Calculated properties

At the HSE06-D3(BJ)//r²SCAN+rVV10 level, the reaction O-H* + Ru(cymene)(chd) → O-Ru(cymene)(chd·H)* (Ru(cymene)(chd) = (1,3-cyclohexadiene)(p-cymene)ruthenium) on amorphous Al2O3 with 7.2 OH per 100 Å² of surface (1.11 nm² cell) (remark: r2SCAN+rVV10 missed its lab check on barriers; a lower path may exist; crowded by its periodic images; one patch of a glass that a learned potential made; the saddle may be that of another motion; the slab has a lower form) shows an ETS relative to the separated reactants of -0.31 eV. At the B2GP-PLYP-D3(BJ)//ωB97X-D3(BJ) level, the gas-phase dissociation TiEtCl2 → TiCl2 + C2H5 (remark: not checked against measurements) shows a BDE at 0 K of 2.32 eV. At the ωB97M-V//ωB97X-D3(BJ) level, the dipolar dissociation (DD) channel e⁻ + NiOBr → Br⁻ + [NiO]⁺ + e⁻ (gas phase) (remark: not checked against measurements) shows a 0 K thermochemical threshold energy of 8.78 eV. According to HSE06 on r²SCAN geometries, an O atom (bonded to 3 In and 1 Zn; 3.25 Å from the defect) at an O vacancy holding one H (charge -1; as H on metal; the missing O was bonded to 2 In and 1 Zn; nearest metals Ga at 1.1 Å, Zn at 1.8 Å, Zn at 2.0 Å, In at 3.3 Å and Zn at 3.4 Å) in amorphous oxide with a metal composition of In:Ga:Zn = 3:1:1 (remark: such values missed their lab check; a learned potential made the glass; it may ionize in a larger cell; metals trap two of the electrons, and in HSE06 such forms are almost never as stable as charge +1; the sign means little, as η is near 1) has a ¹⁷O quadrupole coupling constant (C_Q) of 1.23 MHz. According to ωB97M-V//ωB97X-D3(BJ), the gas-phase dissociation Si(OMe)3⁻ → Si(OMe)2 + OCH3⁻ (remark: not checked against measurements) has a dissociation energy at 0 K of 2.67 eV. At the HSE06+D3(BJ)//r²SCAN+rVV10 level, an individual Al adatom on the (2×1) reconstruction of Si(100) with all dimer atoms singly Cl-terminated (remark: the same calculation in r2SCAN+rVV10 missed its lab check on metal adatoms; a lower site between the capping atoms may have been missed; D3's coefficients switch near this geometry; may depend on the cell and k-mesh) shows an adatom adsorption energy, E_ads = E(slab+atom) − E(slab) − E(atom) of -1.888 eV. At the r²SCAN+rVV10 level, the monoclinic P21/c phase of ZrO2 with 1.56% uncompensated vacancies on the O sublattice (stress-free, Zr32O63 cell) (remark: not checked against measurements) shows a shortest lattice parameter of the pseudocubic cell of 5.124 Å, a middle pseudocubic lattice parameter of 5.237 Å and a pseudocubic long-axis length of 5.275 Å. At the r2SCAN level, the complex of two titanium atoms replacing two aluminum atoms in aluminum (Fm-3m, #225) (108-site supercell, 2.86 Å apart, on lattice sites 2.82 Å apart, sharing 4 host neighbours) (remark: this method missed its lab check on indium's pairs in Cu and Ag) shows a binding energy (positive for attraction) of -0.167 eV. At the HSE06 on r²SCAN geometries level, an excess Cu atom in non-crystalline Si3N4 (charge +1, mean over cells) (remark: not checked against measurements; a learned potential made the glass; the guest binds to a flaw of the glass in some cells) shows a migration barrier over 10 Å from the lowest-energy site of 2.52 eV. According to a collision-limit estimate on ωB97M-V//PBE0-D3(BJ), the gas-phase reaction ZnH(OtBu) → ZnH + OtBu (remark: not checked against measurements; unsure, as CCSD(T) disagrees) has a log10 of the upper limit to the high-pressure-limit rate constant (s⁻¹) at 200 °C of -23.1, a log10 of the upper limit to the high-pressure-limit rate constant (s⁻¹) at 300 °C of -15.9 and a log10 of the upper limit to the high-pressure-limit rate constant (s⁻¹) at 400 °C of -10.9. According to one-shot HSE06 on r²SCAN+rVV10 orbitals and geometries, a vacuum-separated HfO2 (-111) slab containing 6 cation layers and constructed from the monoclinic structure (space group P21/c) (bare, doped with 1 Ca for Hf and 1 O vacancy per 44 Å² cell, dopants in the second cation layer) (remark: not checked against measurements) has a solution energy (taking up rock-salt CaO and giving off monoclinic HfO2) of 1.184 eV per Ca. According to HSE06, I on S's site in free-standing monolayer 1T-SnS2 (remark: such sites, shapes and spins missed their lab check) has a net spin magnetic moment (q = +1) of 0.0 μ_B, a distance from I to the nearest Sn atom, charge state q = +1 of 3.08 Å, a Bader partial charge on the I atom, cell charge +1 of -0.40 e, a net spin magnetic moment (q = 0) of 1 μ_B, a distance from I to the nearest Sn atom, charge state q = 0 of 3.07 Å and a Bader partial charge on the I atom, cell charge 0 of -0.41 e. According to ωB97M-V//ωB97X-D3(BJ), the reactant complex of the gas-phase oxidative addition Rh(C2H4)(acac) + H2O → RhH(C2H4)(acac)(OH) (singlet; acac: acetylacetonate) (remark: not checked against measurements) has a H(298 K) − ΣH(free reactants, 298 K) of -92.8 kJ/mol. According to PBE0-D3(BJ)//ωB97X-D3(BJ), the gas-phase dissociative electron attachment e⁻ + ZnEt(OEt) → Zn(OEt)⁻ + C2H5 (remark: not checked against measurements) has a 0 K thermochemical threshold energy of 1.21 eV. According to ωB97M-V/SMD//B3LYP-D4, the aqueous cleavage of the Si-O bond of Si(OH)2-O in the ring Si(OH)2O(Si(OH)2O) (a cluster model of strained SiO2) by water (3 further explicit waters, in pure water, associative path) (remark: this method missed its lab check) has a gas-phase electronic energy component of the Gibbs free energy of activation at 25 °C of -2.1 kJ/mol, a solvation part of ΔG_act (continuum model, T = 25 °C) of 19.7 kJ/mol, a zero-point energy contribution to the Gibbs free energy of activation at 25 °C of -3.0 kJ/mol, a thermal enthalpy correction to ΔG‡ (excluding ZPE) at 25 °C of -1.8 kJ/mol and an entropic barrier −TΔS‡ at 25 °C of 3.8 kJ/mol. At the rev-vdW-DF2//r²SCAN+rVV10 level, an inhibitor layer of pyridine (bound by pyridine → pyridine*) on w-CoO(0001) with a bridging OH density of 5.7 × 10¹⁴ cm⁻² (Co native oxide model) (1.40 nm² cell) (remark: r2SCAN+rVV10 missed its lab check on layers' densities and losses; this layer may not form; this method nearly closes the oxide's gap) shows a reaction energy per additional molecule on increasing the coverage from 0 to 0.7 nm⁻² of -1.01 eV, a reaction energy per additional molecule on increasing the coverage from 0.7 to 1.4 nm⁻² of -1.07 eV, a reaction energy per additional molecule on increasing the coverage from 1.4 to 2.1 nm⁻² of -1.16 eV, a reaction energy per additional molecule on increasing the coverage from 2.1 to 2.8 nm⁻² of -1.34 eV and a reaction energy per additional molecule on increasing the coverage from 2.8 to 3.6 nm⁻² of 0.19 eV. According to B2GP-PLYP-D3(BJ)//ωB97X-D3(BJ), O-atom loss on electron ionization of gaseous NbO(NH2)2 (products: Nb(NH2)2⁺ + O + 2 e⁻) (remark: not checked against measurements) has a 0 K thermochemical threshold energy of 14.30 eV. At the r2SCAN level, an O atom (bonded to 3 In and 1 Ga; 3.35 Å from the defect) at an O vacancy holding two H (charge +2; as one H on metal and a hydroxyl; the missing O was bonded to 3 In and 1 Zn; nearest metals In at 1.9 Å, In at 2.3 Å, Zn at 2.6 Å, In at 2.8 Å and In at 3.4 Å) in amorphous oxide with a metal composition of In:Ga:Zn = 10:1:1 (remark: such values missed their lab check; a learned potential made the glass) shows a ¹⁷O quadrupole coupling constant (C_Q) of 2.15 MHz and an asymmetry parameter η of the electric field gradient tensor of 0.55. According to BEEF-vdW + harmonic transition-state theory on rescaled rev-vdW-DF2 geometries and vibrations, out-diffusion of hydrogen at the (0001) face of ruthenium (the most weakly bound atom of an adsorbed layer of 15.7 H atoms/nm² (9 per cell), with the others left on the surface, from its most stable site up to 2.15 Å deep to that on the surface, no tunneling) (remark: not checked against measurements) has a decadic logarithm of the 200 °C rate coefficient in s⁻¹ of 11.9, a decadic logarithm of the 300 °C rate coefficient in s⁻¹ of 12.1 and a decadic logarithm of the 400 °C rate coefficient in s⁻¹ of 12.2. According to r2SCAN, an O atom (bonded to 1 Ga and 2 Zn; to 1 Ga and 3 Zn without the defect; 3.82 Å from the defect) at interstitial H (charge +1; as a hydroxyl; nearest metals Zn at 2.3 Å, Zn at 2.4 Å, Zn at 2.5 Å, Zn at 2.7 Å and Zn at 2.7 Å) in Ga-Zn-O in the amorphous phase (Ga:Zn at. ratio 1:5) (remark: such values missed their lab check; a learned potential made the glass; includes a lasting rearrangement of the glass) has a ¹⁷O quadrupole coupling constant (C_Q) of 4.67 MHz and an asymmetry parameter η of the electric field gradient tensor of 0.80. According to r2SCAN, a H_i center in wurtzite beryllium oxide (P6_3mc, #186) (in its lowest form at each charge) (remark: not checked against measurements) has a transition level (+1/-1) above Ev of 4.65 eV, a ∂(ε(+1/-1) − E_VBM)/∂P of 6 meV/GPa and a d(EC − ET)/dp, +1/-1 level of 43 meV/GPa. According to HSE06 + Boltzmann transport with a constant relaxation time, La7Pd3 (P63mc) (r2SCAN structure) (remark: the same calculation in r2SCAN missed its lab check on Hall coefficients for a constant mean free path) has an ordinary RH (B ∥ a, B → 0, 295 K) of 7.21 ×10⁻¹⁰ m³/C, a low-field ordinary Hall coefficient RH at 295 K for B ∥ c of -17.9 ×10⁻¹⁰ m³/C and an orientation-averaged normal Hall coefficient at 295 K (low field, negative for n-type conduction) of -1.16 ×10⁻¹⁰ m³/C. At the HISS level, interstitial-type H defect near the boundary of non-crystalline Hf0.5Zr0.5O2 on non-crystalline SiO2 (0.1 Å into the amorphous Hf0.5Zr0.5O2 from interface 1, bonded to 1 O at charge +1, bonded to 1 Hf at charge -1) (remark: one site in one model; includes a wider rearrangement of the stack; not converged with the cell's size; its depth differs with its charge; the same calculation in HSE06 missed its lab check) shows an Et − Ev (+1/-1), a-Hf0.5Zr0.5O2 of 4.20 eV. At the DD-r²SCAN level, Hg on Si's site in zinc-blende SiGe (F-43m) (an ordered alloy, net spin 2 μB at charge 0 and 1 μB at charge -1) (remark: the spin is unsure) shows a generalised configuration coordinate offset ΔQ between the 0 and -1 charge states of 2.16 amu^½ Å and a ΔR_max between charge states 0 and -1 of 0.09 Å.